Simulation summary

Q: What does DFT-HSE06 give for O vacancy with 2 added F atoms near the amorphous Al2O3/amorphous InGaZnO4 interface (0.2 Å into the amorphous InGaZnO4 from interface 1) (remark: one site in one model)?
A: The net spin polarization N↑ − N↓ in charge state +2 is 0.00 μB.

Task: estimate the DFT-HSE06 result for H_i near the amorphous SiO2/amorphous InGaZnO4 interface, model 2 (0.8 Å into the amorphous InGaZnO4 from interface 2, bonded to 1 O at charge +1, bonded to 1 Ga + 1 In at charge -1) (remark: one site in one model; its depth differs with its charge).
Answer: net spin polarization N↑ − N↓ in charge state -1 0.00 μB, shortest bond length of the H atom, to In, charge state -1 1.805 Å and atomic charge of H in the intrinsic atomic orbital basis, charge state -1 -0.23 e

Task: estimate the HSE06+D3(BJ) result for an O vacancy near the a-HfO2/monolayer-WSe2 interface (3.5 Å into the amorphous HfO2 from interface 2, at a site bonded to 4 Hf) (remark: one site in one model).
Answer: net spin polarization N↑ − N↓ in charge state +1 1 μB, closest Hf–Hf distance across the vacancy at charge +1 3.13 Å and largest atomic Hirshfeld spin population, on Hf, charge state +1 0.39 μB

Task: estimate the DFT-HSE06 result for O vacancy with 2 added H atoms near the amorphous Al2O3/amorphous InGa3Zn2O8 interface (0.3 Å into the amorphous InGa3Zn2O8 from interface 1) (remark: one site in one model).
Answer: net spin polarization N↑ − N↓ in charge state +2 0.00 μB

Q: What does DFT-HSE06 give for a Si vacancy near the interface of SiO2 on 4H-SiC(11-20) (0.7 Å into the 4H-SiC from interface 2, at a site bonded to 3 C + 1 O) (remark: one site in one model; the defect moves or rebonds away from this site)?
A: The net spin polarization N↑ − N↓ in charge state -2 is 0.00 μB and the closest C–C distance across the vacancy at charge -2 is 1.63 Å.

Q: What does DFT-HSE06 give for an N dangling bond (backed by three Ga) near the interface of Al2SiO5 on GaN(0001) (1.2 Å into the GaN from interface 2, the N face, (000-1), of GaN against Al2SiO5) (remark: one site in one model)?
A: The net spin polarization N↑ − N↓ in charge state 0 is 1 μB, the shortest bond length of the N atom, to Ga, charge state 0 is 1.922 Å, the atomic charge of N in the intrinsic atomic orbital basis, charge state 0 is -0.57 e and the largest atomic Hirshfeld spin population, on N, charge state 0 is 0.76 μB.

Task: estimate the DFT-HSE06 result for H interstitial near the amorphous HfO2/amorphous In2O3 interface (5.4 Å into the amorphous HfO2 from interface 2, bonded to 1 O at charge +1, bonded to 2 Hf at charge -1) (remark: one site in one model).
Answer: net spin polarization N↑ − N↓ in charge state -1 0.00 μB, shortest bond length of the H atom, to Hf, charge state -1 1.884 Å and atomic charge of H in the intrinsic atomic orbital basis, charge state -1 -0.28 e

Q: What does DFT-HSE06 give for a Si dangling bond bonded to two Si atoms and one Ge atom near the SiO2/strained Si0.75Ge0.25(110) interface, Si0.75Ge0.25 at the in-plane lattice constant of Si (0.9 Å into the Si0.75Ge0.25 from interface 2) (remark: one site in one model)?
A: The net spin polarization N↑ − N↓ in charge state -1 is 0.00 μB, the nearest-neighbor distance of the Si atom, to Si, charge state -1 is 2.33 Å and the atomic charge of Si in the intrinsic atomic orbital basis, charge state -1 is -0.35 e.

Q: What does DFT-HSE06 give for an adatom of Au on free-standing monolayer 1T-ZrSe2 (remark: such sites, shapes and spins missed their lab check)?
A: The net spin magnetic moment (q = +1) is 0.0 μB, the d(Au–Se) to the nearest neighbour at q = +1 is 2.50 Å, the z(Au) − z(outer atomic plane), charge state q = +1 is 0.62 Å, the Bader net charge on gold in charge state +1 is -0.07 e, the net spin magnetic moment (q = 0) is 1 μB and the d(Au–Se) to the nearest neighbour at q = 0 is 2.50 Å.

Task: estimate the DFT-HSE06 result for near-interfacial V_O in an amorphous Al2O3/InGaZn4O7 bilayer, both layers amorphous (2.1 Å into the amorphous Al2O3 from interface 2, at a site bonded to 3 Al) (remark: one site in one model).
Answer: net spin polarization N↑ − N↓ in charge state +2 0.00 μB and closest Al–Al distance across the vacancy at charge +2 3.28 Å

Q: What does DFT-HSE06 give for near-interface N vacancy in Si2N2O/Si(001) (2.6 Å into the amorphous Si2N2O from interface 2, at a site bonded to 3 Si) (remark: one site in one model; the defect moves or rebonds away from this site)?
A: The net spin polarization N↑ − N↓ in charge state 0 is 1 μB, the closest Si–Si distance across the vacancy at charge 0 is 3.06 Å and the largest atomic Hirshfeld spin population, on Si, charge state 0 is 0.53 μB.

Q: What does DFT-HSE06 give for a Si dangling bond (backed by two N and one O) with P in place of the Si near the interface of SiO2 on Si3N4 (0.7 Å into the amorphous Si3N4 from interface 2) (remark: one site in one model)?
A: The net spin polarization N↑ − N↓ in charge state +1 is 1 μB, the shortest bond length of the P atom, to O, charge state +1 is 1.549 Å, the atomic charge of P in the intrinsic atomic orbital basis, charge state +1 is 1.52 e and the largest atomic Hirshfeld spin population, on P, charge state +1 is 0.53 μB.

Q: What does DFT-HSE06 give for Se-site H in free-standing 1T-SnSe2 single layer (remark: such sites, shapes and spins missed their lab check)?
A: The net spin magnetic moment (q = +1) is 0.0 μB, the d(H–Sn) to the nearest neighbour at q = +1 is 1.76 Å, the Bader net charge on hydrogen in charge state +1 is -0.37 e, the net spin magnetic moment (q = -1) is 0.0 μB, the d(H–Sn) to the nearest neighbour at q = -1 is 1.77 Å and the Bader net charge on hydrogen in charge state -1 is -0.36 e.

Q: What does DFT-HSE06 give for H interstitial near the SiO2–Si(111) interface (2.0 Å into the amorphous SiO2 from interface 2, bonded to 1 O at charge +1, bonded to 1 H at charge -1) (remark: one site in one model; the defect moves or rebonds away from this site)?
A: The net spin polarization N↑ − N↓ in charge state 0 is 1 μB, the nearest-neighbor distance of the H atom, to H, charge state 0 is 0.744 Å, the atomic charge of H in the intrinsic atomic orbital basis, charge state 0 is 0.01 e and the largest atomic Hirshfeld spin population, on Si, charge state 0 is 0.57 μB.

Q: What does DFT-HSE06 give for H interstitial near the Si4O5N2–Si(001) interface (1.9 Å into the amorphous Si4O5N2 from interface 2, bonded to 1 N at charge +1, bonded to 1 Si at charge -1) (remark: one site in one model)?
A: The net spin polarization N↑ − N↓ in charge state +1 is 0.00 μB, the shortest bond length of the H atom, to N, charge state +1 is 1.028 Å and the atomic charge of H in the intrinsic atomic orbital basis, charge state +1 is 0.34 e.

Task: estimate the DFT-HSE06 result for interstitial H near the interface of HfO2/SiO2 on Si(001) (6.5 Å into the Si from interface 1, the upper (001) face of Si against SiO2, bonded to 2 Si at charge +1, bonded to 1 Si at charge -1) (remark: one site in one model).
Answer: net spin polarization N↑ − N↓ in charge state -1 0.00 μB, shortest bond length of the H atom, to Si, charge state -1 1.725 Å and atomic charge of H in the intrinsic atomic orbital basis, charge state -1 -0.25 e